Simulation summary

When Ge on Si's site next to Sn on Si's site in α-quartz SiO2 (space group P3221) (charge -1, spin 1/2, about C1 symmetry, nucleus: O with 1 Si at 1.59 Å and 1 Sn at 2.02 Å, 2.02 Å from the atom with the most spin) is calculated with HSE06 (remark: a lower, rearranged state exists), the ¹⁷O HFC principal value Aii (lowest in magnitude) is -93.2 MHz, the oxygen-17 hyperfine interaction tensor eigenvalue with the middle absolute value is -93.3 MHz, the oxygen-17 hyperfine interaction tensor eigenvalue farthest from zero is -168 MHz and the core spin-polarisation contribution to A_iso(¹⁷O) is 19.3 MHz. When the 12 Zn atoms in non-crystalline In–Ga–Zn oxide with [In]:[Ga]:[Zn] = 3:2:1 (melt-quench model no. 8, without defects) is calculated with LAK on r2SCAN geometries (remark: such values missed their lab check; a learned potential made the glass), the overall mean magnitude of the ⁶⁷Zn NMR quadrupolar coupling C_Q is 20.4 MHz, the ⁶⁷Zn QCC C_Q (mean magnitude over the 8 atoms with oxygen coordination number 4) is 22.1 MHz and the ⁶⁷Zn QCC C_Q (mean magnitude over the 4 atoms with oxygen coordination number 5) is 16.9 MHz. When the reaction Ru(CH2CHCH2)2(cod)* → Ru(CH2CHCH2)(CH2CCH2)(cod)* + H* on Ru(0001) precovered with 7.5 CO per nm² (1.59 nm² cell, cod: 1,5-cyclooctadiene) is calculated with harmonic transition-state theory on rev-vdW-DF2 (remark: this method missed its lab check on clean surfaces' barriers; may be too fast, as any rise to the separated fragments isn't counted), the log10 of the rate constant of the forward reaction in s⁻¹ at 200 °C is 9.1, the log10 of the rate constant of the forward reaction in s⁻¹ at 300 °C is 9.8 and the log10 of the rate constant of the forward reaction in s⁻¹ at 400 °C is 10.3. When the third transition state in the aqueous cleavage of the Si-Si bond of Si(OH)3-Si(GeH3)3 (a cluster model of SiGe) by HF (3 further explicit waters, etchant at 1 mol/L, associative path; at this point: 3 H transfers) is calculated with ωB97M-V/SMD//B3LYP-D4, the q_IAO(central Si) is 1.99 e and the leaving-silicon IAO charge is -0.22 e.